{"compound": "Fr3HI2", "space_group": "P-3m1, trigonal", "method": "r²SCAN+rVV10", "mean Bader basin volume (Fr) [Å³]": 47.8, "mean Bader basin volume (H) [Å³]": 24.0, "mean Bader basin volume (I) [Å³]": 62.1}
{"compound": "Rh5IrS8", "space_group": "F-43m, cubic", "method": "DFT-HSE06", "calculated band gap [eV]": 0.00}
{"compound": "RbEuAsS3", "space_group": "P21/c, monoclinic", "method": "r²SCAN+rVV10", "electron effective mass [m_e]": 1.80}
{"compound": "Sb3SeI7", "space_group": "P3m1", "method": "r²SCAN+rVV10", "calculated least direct gap [eV]": 1.89, "calculated band gap with spin-orbit coupling [eV]": 1.44}
{"compound": "Ba2MnTe2F2", "space_group": "P-4m2, tetragonal", "method": "r²SCAN+rVV10", "energy above hull [meV/atom]": 0.0, "cohesive energy [eV/atom]": 4.71, "density [g/cm³]": 5.48, "formation energy with spin-orbit coupling [eV/atom]": -2.603}
{"compound": "CaCuAs2", "space_group": "Pnma, orthorhombic", "method": "DFT-r2SCAN", "electrons per atom (filled shells, Cu 3d)": 9.7, "band centre from the Fermi level (filled shells, Cu 3d) [eV]": -3.07, "electrons per atom (filled shells, As 4s)": 1.8, "band centre from the Fermi level (filled shells, As 4s) [eV]": -10.73, "electrons per atom (filled shells, As 4p)": 4.0, "band centre from the Fermi level (filled shells, As 4p) [eV]": -2.86}
{"compound": "Sc3ZrPt2", "space_group": "Pmc21, orthorhombic", "method": "DFT-r2SCAN", "resistivity times mean free path along worst axis [×10⁻¹⁶ Ω m²]": 27.7}
{"compound": "HfTaCAs", "space_group": "P-6m2, hexagonal", "method": "DFT-r2SCAN", "unscreened plasma energy of free electrons [eV]": 2.44, "least unscreened plasma energy over polarisations [eV]": 2.21, "lowest plasmon [eV]": 21.26, "plasmonic quality −ε1/ε2 at 633 nm": 0.07, "sunlight absorbed by an opaque piece [%]": 45, "daylight through a 10 nm film [%]": 27}
{"compound": "Ba2Pd2In3", "space_group": "C2/m, monoclinic", "method": "DFT-r2SCAN", "remark": "metallic, and in good metals electrons carry most of the heat", "bulk over shear modulus": 2.53, "longitudinal sound speed [km/s]": 3.26, "transverse sound speed [km/s]": 1.66, "mean sound speed [km/s]": 1.86, "Debye temperature [K]": 183, "minimum lattice thermal conductivity [W/(m K)]": 0.40}
{"compound": "ScNb6Sn6", "space_group": "P6/mmm, hexagonal", "method": "DFT-r2SCAN", "states at the Fermi level per eV per atom of its element (Sc 3d)": 0.25, "states at the Fermi level per eV per atom of its element (Nb 4d)": 0.28, "states at the Fermi level per eV per atom of its element (Sn 5s)": 0.013, "states at the Fermi level per eV per atom of its element (Sn 5p)": 0.084}
{"compound": "Sr2PtCu", "space_group": "P21/m, monoclinic", "method": "DFT-r2SCAN", "absorption of a small sphere in water (400 to 700 nm) [μm²/μm³]": 23, "absorption of a small sphere in water (700 to 1350 nm) [μm²/μm³]": 9.3}
{"compound": "InAlTeO6", "space_group": "P-31c, trigonal", "method": "DFT-r2SCAN", "field gradient Vzz (In) [×10²¹ V/m²]": -1.65, "field gradient's asymmetry (In)": 0.00, "quadrupole coupling size (In) [MHz]": 30.9, "highest NQR line (In) [MHz]": 5.15, "field gradient Vzz (Al) [×10²¹ V/m²]": 0.55, "field gradient's asymmetry (Al)": 0.00}
{"compound": "Sr3LaFe2Ta2O12", "space_group": "P1", "method": "r²SCAN+U", "elastic constant (C45) [GPa]": -1.1, "elastic constant (C46) [GPa]": -1.9, "elastic constant (C56) [GPa]": 0.1}
{"compound": "RhGa2", "space_group": "Pnma, orthorhombic", "method": "DFT-r2SCAN", "remark": "metallic, and in good metals electrons carry most of the heat", "bulk over shear modulus": 1.80, "longitudinal sound speed [km/s]": 5.22, "transverse sound speed [km/s]": 2.95, "mean sound speed [km/s]": 3.28, "Debye temperature [K]": 397, "minimum lattice thermal conductivity [W/(m K)]": 1.0}
{"compound": "LaCuAu4Al2", "space_group": "R-3m, rhombohedral", "method": "DFT-r2SCAN", "electrons per atom (filled shells, Au 5d)": 9.6, "band centre from the Fermi level (filled shells, Au 5d) [eV]": -5.31, "electrons per atom (filled shells, Al 3p)": 2.5, "band centre from the Fermi level (filled shells, Al 3p) [eV]": -3.83}
{"compound": "KLa5V2O13", "space_group": "C2/m, monoclinic", "method": "r²SCAN + spin-orbit coupling", "valence spin splitting [meV]": 0.00, "valence spin splitting coefficient α [eV Å]": 0.00, "conduction spin splitting [meV]": 0.00, "conduction spin splitting coefficient α [eV Å]": 0.00}
{"compound": "MgBeS2", "space_group": "Cm, monoclinic", "method": "DFT-r2SCAN", "hole mass (along b) [m_e]": 0.39, "hole mass (at 29° from [101]) [m_e]": 2.0, "hole mass (at 5° from [10−1]) [m_e]": 13}
{"compound": "Mg30AlVO32", "space_group": "P4/mmm, tetragonal", "method": "r²SCAN+U", "electron effective mass [m_e]": 0.83}
{"compound": "ZrTiO4", "space_group": "P1", "method": "DFT-r2SCAN", "electrons per atom (filled shells, Zr 4d)": 1.7, "band centre from the valence band top (filled shells, Zr 4d) [eV]": -3.26, "electrons per atom (filled shells, Ti 3d)": 1.9, "band centre from the valence band top (filled shells, Ti 3d) [eV]": -3.18, "electrons per atom (filled shells, O 2p)": 4.9, "band centre from the valence band top (filled shells, O 2p) [eV]": -2.33}
{"compound": "Sc3Ni2In4", "space_group": "P-6, hexagonal", "method": "DFT-r2SCAN", "mean Bader basin volume (Sc) [Å³]": 12.2, "mean Bader basin volume (Ni) [Å³]": 19.1, "mean Bader basin volume (In) [Å³]": 24.5}
{"compound": "Y2AlSi2", "space_group": "P4/mbm, tetragonal", "method": "DFT-r2SCAN", "states at the Fermi level per eV per atom of its element (Y 4d)": 0.40, "states at the Fermi level per eV per atom of its element (Al 3p)": 0.096, "states at the Fermi level per eV per atom of its element (Si 3p)": 0.15}
{"compound": "Ba2Mg17", "space_group": "R-3m, rhombohedral", "method": "DFT-r2SCAN", "mean Bader basin volume (Ba) [Å³]": 32.3, "mean Bader basin volume (Mg) [Å³]": 26.0}
{"compound": "La4PtSn3", "space_group": "Pmm2, orthorhombic", "system": "119Sn Mössbauer effect", "method": "DFT-r2SCAN", "mean isomer shift against CaSnO3 or SnO2 [mm/s]": 1.94}
{"compound": "BaMg4Au4", "space_group": "P42/nmc, tetragonal", "method": "DFT-r2SCAN", "states at the Fermi level per eV per atom of its element (Ba 5d)": 0.63, "states at the Fermi level per eV per atom of its element (Au 5d)": 0.037}
{"compound": "YRuRh2B", "space_group": "P4/mmm", "method": "DFT-r2SCAN", "mean interband ε2 from 800 to 2500 nm": 25}
{"compound": "SrPu(BO3)2", "space_group": "R-3", "method": "r²SCAN+U", "site moments (Pu) [μB]": 3.60}
{"compound": "Eu2BN2Br", "space_group": "R-3m, rhombohedral", "method": "DFT-r2SCAN", "effective density of valence states at 300 K [per cm³]": 2.5e+21, "distance to the next valence band of its spin [eV]": 0.00, "distance to the valence top of the other spin [eV]": 2.93}
{"compound": "AgFe2Br6Cl2", "space_group": "P-1, triclinic", "method": "r²SCAN+U+rVV10", "field gradient Vzz (Ag) [×10²¹ V/m²]": -6.60, "field gradient's asymmetry (Ag)": 0.06, "field gradient Vzz (Fe) [×10²¹ V/m²]": -5.25, "field gradient's asymmetry (Fe)": 0.55, "field gradient Vzz (Cl) [×10²¹ V/m²]": 10.2, "field gradient's asymmetry (Cl)": 0.04}
{"compound": "La3Co", "space_group": "Pnma, orthorhombic", "method": "DFT-r2SCAN", "electrons per atom (filled shells, La 5d)": 2.3, "band centre from the Fermi level (filled shells, La 5d) [eV]": -1.37, "electrons per atom (filled shells, La 4f)": 0.2, "band centre from the Fermi level (filled shells, La 4f) [eV]": -1.27, "electrons per atom (filled shells, Co 3d)": 7.9, "band centre from the Fermi level (filled shells, Co 3d) [eV]": -1.71}
{"compound": "Ti3Ir4In", "space_group": "P4/mmm", "method": "DFT-r2SCAN", "elastic constant (C11) [GPa]": 322, "elastic constant (C12) [GPa]": 193, "elastic constant (C13) [GPa]": 180, "elastic constant (C33) [GPa]": 353, "elastic constant (C44) [GPa]": 106, "elastic constant (C66) [GPa]": 161}
{"compound": "Cs3Ba4(CO3)3F5", "space_group": "P63mc, hexagonal", "method": "DFT-r2SCAN", "electron mass (in the ab plane) [m_e]": 1.4, "electron mass (along c) [m_e]": 2.7}
{"compound": "InIr2O6", "space_group": "P21/m", "method": "DFT-r2SCAN", "shear modulus [GPa]": 83.5, "Young's modulus [GPa]": 219, "Poisson ratio": 0.31, "density [g/cm³]": 9.56, "hydrostatic bulk modulus [GPa]": 189, "universal anisotropy index": 0.46}